First-principles data

crystal, space group, system, functional, remark, width-normalised Sharvin conductance GSh/W [G₀/nm], area-normalized ballistic conductance [×10¹⁵ S/m²], ballistic conductance per area normalized to the bulk value, fraction of bulk conductivity at the same constant scattering time
iridium, "Fm3̄m, No. 225", "unsupported (100) film with a thickness of 2.31 nm, made, 12-monolayer film, J ∥ [001], 300 K", RPBE on rescaled r2SCAN geometries, not checked against measurements, 50.1, 1.66, 0.828, 0.664